First-principles data

Q: What does r²SCAN give for Ag6 F1 S2 (C2/m, monoclinic)?
A: The V/N is 17.1 Å³ per atom.

Q: What does r²SCAN give for Ca2CuScO3Se (P4/nmm)?
A: The first-order pressure coefficient of the electronic gap is 68.8 meV/GPa, the computed dE_g/d ln V is -6.63 eV, the computed dE_g^dir/d ln V is -6.63 eV and the bulk modulus is 96.3 GPa.